* Na2Tl7 in P-31m: r2SCAN nearest neighbours (Na–Tl) 3.38 Å, nearest neighbours (Tl–Tl) 3.38 Å
* trigonal IrCuRb2Cl6 in P-3m1: HSE06 calculated band gap 2.55 eV
* hexagonal CrNbB4 in P6/mmm: r2SCAN interband ε2 (3 eV) 14, interband ε2 (5 eV) 9.1
* tetragonal SnCu4Ba2Sb3 in P-4m2: r2SCAN unscreened plasma energy of free electrons 2.97 eV, least unscreened plasma energy over polarisations 2.07 eV, lowest plasmon 12.14 eV, sunlight absorbed by an opaque piece 49 %, daylight through a 10 nm film 37 %, width of hyperbolic range 0.00 eV
* C4H6N4 in C2/c: r²SCAN+rVV10 mean Bader charge (C) 0.52 e, mean Bader charge (H) 0.34 e, mean Bader charge (N) -1.02 e
* orthorhombic Sc2Cu3CsS5 in Cmcm: r2SCAN electrons per atom (filled shells, Cs 5p) 6.0, band centre from the valence band top (filled shells, Cs 5p) -8.52 eV, electrons per atom (filled shells, Cu 3d) 9.7, band centre from the valence band top (filled shells, Cu 3d) -2.12 eV, electrons per atom (filled shells, Sc 3d) 1.7, electrons per atom (filled shells, S 3p) 5.0
* orthorhombic CuCoY2 in Amm2: r2SCAN interband ε2 (0.5 eV) 48, interband ε2 (0.75 eV) 46, interband ε2 (1 eV) 34, interband ε2 (1.25 eV) 29, interband ε2 (1.5 eV) 22, interband ε2 (2 eV) 18
* tetragonal ScLaP in I4/mmm: r2SCAN formation energy -1.18 eV per atom
* Zr4CON2 in P2/m: r2SCAN reflectance (450 nm) 47 %, reflectance (550 nm) 74 %, reflectance (633 nm) 78 %, reflectance (650 nm) 79 %
* trigonal Zn8Zr3Hf in P3m1: r2SCAN shear modulus 71.9 GPa, Young's modulus 179 GPa, Poisson ratio 0.24, density 8.20 g/cm³, hydrostatic bulk modulus 116 GPa, universal anisotropy index 0.01
* orthorhombic MnMoTa2 in Pmma: r2SCAN (remark: metallic, and in good metals electrons carry most of the heat) bulk over shear modulus 2.30, longitudinal sound speed 5.28 km/s, transverse sound speed 2.77 km/s, mean sound speed 3.10 km/s, Debye temperature 370 K, minimum lattice thermal conductivity 0.97 W/(m K)
* rhombohedral PaNaCl6 in R-3: r²SCAN+rVV10 hole mass (in the ab plane) 7.7 m_e, hole mass (along c) 10 m_e